First-principles data

HISS predicts that tetragonal Mg3TiNi4 (110) (P4/mmm, tetragonal) (4.2 Å film) has a work function of 3.55 eV.
LDA predicts that the (100) surface of WRhPt (Imm2) (4.1 Å film) has a work function of 4.99 eV.
r2SCAN+SOC predicts that hexagonal ScPdP (10-10) (P-62m, hexagonal) (5.7 Å film) has a work function of 3.25 eV.
r2SCAN+SOC gives orthorhombic Hf2Zr2CN (100) (Cmmm, orthorhombic) (3.8 Å film) a work function of 3.69 eV.